Calculated properties

- K3ClBr2 (No. 156), P3m1 chemical order, 12% hetero-pairs: PBEsol ΔE relative to the P-6m2 ordered structure (38% unlike pairs) 0.693 meV atom⁻¹
- ordered Hf0.375Zr0.625N (No. 187), P-6m2 chemical order, 12% hetero-pairs: optB88-vdW (remark: doubtful: it includes the strain energy of another functional's geometry) ΔE relative to the P-6m2 ordered structure (38% unlike pairs) 1.465 meV atom⁻¹